First-principles data

Task: estimate the r2SCAN+U+rVV10 result for HgTi2Br6 in C2/m, monoclinic.
Answer: hole effective mass mh* at 6° from [001] 0.71 m_e, hole effective mass at 6° from the normal to the bc plane 1.8 m_e and m*h,b 2.4 m_e

Q: What does r2SCAN+U+rVV10 give for Rb3Mn2I2Br5 in I4/mmm, tetragonal?
A: The mh (∥ ab) is 3.4 m_e and the hole effective mass along the c axis is 1.7 m_e.

Q: What does r2SCAN meta-GGA give for KBiHgF6 in P-31c, trigonal?
A: The mh (∥ ab) is 6.4 m_e and the hole effective mass along the c axis is 44 m_e.

Task: estimate the r2SCAN meta-GGA result for Sr2VN3 in Cmcm, orthorhombic.
Answer: m*h,b 1.6 m_e, hole effective mass along the c axis 1.9 m_e and a-axis hole effective mass 6.7 m_e